Crystal  Case  Theory  Remark  Result
bare Cu2O(111)  ordered monolayer of the thiol C6HF5S (R-SH → RS* + H*, R = pentafluorophenyl, H* on a surface anion), 2.15 molecules per nm², 2 per cell  BEEF-vdW on rev-vdW-DF2 geometries  this kind of calculation missed its lab check; such changes were mostly too negative; a non-stoichiometric surface may be more stable; includes a rearrangement of the surface  change in work function after coating, taken as the vacuum-level step with band bending neglected 0.05 eV
bare (111)-oriented copper surface  ordered monolayer of the thiol C4H10S (R-SH → RS* + ½ H2, R = butyl), packing density 5.21 molecules/nm², 2 per supercell  rev-vdW-DF2  this kind of calculation missed its lab check; without the metal adatoms that real thiolates bind; such changes were mostly too negative  ΔΦ -1.46 eV
bare (110)-oriented molybdenum surface  ordered monolayer of the alcohol C18H38O (R-OH → RO* + ½ H2, R = octadecyl), packing density 3.58 molecules/nm², 1 per supercell  BEEF-vdW on rev-vdW-DF2 geometries  this kind of calculation missed its lab check; such changes were mostly too negative  ΔΦ -1.71 eV
bare monoclinic HfO2(001)  ordered monolayer of the carboxylic acid C5H10O2 (R-COOH → RCOO* + H*, R = butyl, H* on a surface anion), 2.53 molecules per nm², 2 per cell  BEEF-vdW on rev-vdW-DF2 geometries  this kind of calculation missed its lab check; such changes were mostly too negative; includes a rearrangement of the surface  change in work function after coating, taken as the vacuum-level step with band bending neglected -1.64 eV
H-passivated Si(111) surface with one H per top-layer Si  ordered monolayer of the alkene C4H8 (Si-H* + R-CH=CH2 → Si-CH2CH2R*, R = ethyl), packing density 5.21 molecules/nm², 2 per supercell  rev-vdW-DF2  this kind of calculation missed its lab check; such changes were mostly too negative  change in work function after coating, taken as the vacuum-level step with band bending neglected -0.90 eV
bare α-Al2O3(0001)  ordered monolayer of the carboxylic acid C9H18O2 (R-COOH → RCOO* + H*, R = octyl, H* on a surface anion), 3.41 molecules per nm², 2 per cell  BEEF-vdW on rev-vdW-DF2 geometries  this kind of calculation missed its lab check; such changes were mostly too negative  change in work function after coating, taken as the vacuum-level step with band bending neglected -0.70 eV
bare (0001)-oriented cobalt surface  ordered monolayer of the sulfonic acid C12H26O3S (R-SO3H → RSO3* + ½ H2, R = dodecyl), packing density 4.76 molecules/nm², 1 per supercell  optB88-vdW on rev-vdW-DF2 geometries  this kind of calculation missed its lab check; such changes were mostly too negative; noisy by about 0.05 eV  ΔΦ -0.74 eV
bare anatase TiO₂(101) slab  ordered monolayer of the alcohol C8H18O (R-OH → RO* + H*, R = octyl, H* on a surface anion), packing density 5.17 molecules/nm², 2 per supercell  optB88-vdW on rev-vdW-DF2 geometries  this kind of calculation missed its lab check; such changes were mostly too negative; protons moved, so the layer isn't quite the equation's product  change in work function after coating, taken as the vacuum-level step with band bending neglected -1.78 eV